According to r2SCAN+rVV10//rev-vdW-DF2, the elementary step CH3OH* → CH2OH* + H* on CO-covered Ru(0001) with 9.8 preadsorbed CO per nm² (A = 1.02 nm²) (remark: the same calculation in rev-vdW-DF2 missed its lab check on clean surfaces' barriers) has an activation energy from the adsorbed reactant of 1.14 eV, an E_TS − E(separately adsorbed products) of 1.04 eV and a coverage-induced shift of the transition-state energy from its clean-surface value, both relative to the gas phase of 0.20 eV. At the RPBE//rev-vdW-DF2 level, the reaction H2O* → OH* + H* on Si/Ti-terminated Ti5Si3(0001) (remark: the program warned about an electronic state) shows an activation energy from the adsorbed reactant of 0.44 eV and a transition-state level on the energy profile, with the gas-phase reactant as zero of -0.08 eV. At the RPBE//rev-vdW-DF2 level, the reaction Ni(CH3N(CH3)CH2C(CH3)O)(dmap)* → Ni(dmap)* + CH3N(CH3)CH2C(CH3)O* on Ni-terminated δ-Ni2Si(100) (axes b < a < c) (dmap: 1-dimethylamino-2-propoxide) shows an activation energy from the adsorbed reactant of 0.17 eV. At the rev-vdW-DF2 level, the reaction Al(N(CH3)2)3* → Al(N(CH3)2)2* + N(CH3)2* on Al/Ni-terminated NiAl(110) precovered with 3.0 (Cp) per nm² (1.64 nm² cell) (remark: this method missed its lab check on clean surfaces' barriers; the layer rearranges into a higher form than its reference, and a lower one may exist) shows an activation energy from the adsorbed reactant of 1.14 eV and a transition-state level on the energy profile, with the gas-phase reactant as zero of 0.32 eV. At the RPBE//rev-vdW-DF2 level, the splitting of an acac ligand from adsorbed Ir(acac)3, giving adsorbed Ir(acac)2 and co-adsorbed acac, on the iridium (111) surface precovered with 3.7 CH3 per square nanometre (1.61 nm² cell, acac: acetylacetonate) (remark: DFT didn't follow the whole path; the reactant is unbound in this method, so this means little) shows an activation energy from the adsorbed reactant of 1.76 eV. At the r2SCAN+rVV10//rev-vdW-DF2 level, the reaction (CH3)2NNH2* → N(CH3)2* + NH2* on Rh(111) precovered with 1.9 (MeCp) per nm² (A = 1.57 nm²) (remark: the same calculation in rev-vdW-DF2 missed its lab check on clean surfaces' barriers; the slab's lower magnetic state isn't used) shows an activation energy from the adsorbed reactant of 0.40 eV. At the optB88-vdW//rev-vdW-DF2 level, the reaction Ru(acac)2(CO)2* → Ru(acac)(CO)2* + acac* on Al-terminated RuAl(100) precovered with 2.5 CH3 per nm² (1.61 nm² cell, acac: acetylacetonate) (remark: the same calculation in rev-vdW-DF2 missed its lab check on clean surfaces' barriers) shows an activation energy from the adsorbed reactant of 0.97 eV. At the rev-vdW-DF2 level, the reaction NH* → H* + N* on Al/Cu-terminated η2-CuAl(001) (axes b < c < a) (remark: this method missed its lab check) shows an activation energy from the adsorbed reactant of 1.72 eV. According to rev-vdW-DF2, the reaction CoCp(CO)2* → CoCp(CO)* + CO* on Si-terminated CoSi2(111) precovered with 6.1 I per nm² (A = 1.49 nm²) (remark: this method missed its lab check on clean surfaces' barriers; the layer rearranges into a higher form than its reference, and a lower one may exist; the search may have missed a lower arrangement of the layer) has an activation energy from the adsorbed reactant of 1.33 eV and a transition-state level on the energy profile, with the gas-phase reactant as zero of 0.81 eV. According to optB88-vdW//rev-vdW-DF2, Hf(NH)F(ads) → HfF(ads) + NH(ads) on mixed-terminated (Hf/N) HfN(100) (remark: the same calculation in rev-vdW-DF2 missed its lab check; the saddle has no imaginary mode on a rigid slab) has an activation energy from the adsorbed reactant of 2.59 eV. According to r2SCAN+rVV10//rev-vdW-DF2, the surface reaction C2H5_ads → C2H4_ads + H_ads on tetragonal MoSi2(110) terminated by both Mo and Si atoms (remark: the same calculation in rev-vdW-DF2 missed its lab check) has an activation energy from the adsorbed reactant of 0.62 eV. According to rev-vdW-DF2, the step SiH3Cl* → SiH3* + Cl* on Cl-precovered CoSi(100) (Co/Si termination, 8.5 Cl nm⁻²) (A = 1.17 nm²) (remark: this method missed its lab check on clean surfaces' barriers; the surface itself rearranges; an adsorbed state may be short-lived; the saddle has no imaginary mode on a rigid slab; the layer rearranges into a higher form than its reference, and a lower one may exist) has an activation energy from the adsorbed reactant of 3.25 eV.